DFT results

Q: What does AM05 give for Cd₃STe₂ [Imm2]?
A: The volume is 30.7 Å³ per atom.

Q: What does DFT-PBEsol give for TiRhCuSn [F-43m]?
A: The formation energy is -0.48 eV per atom.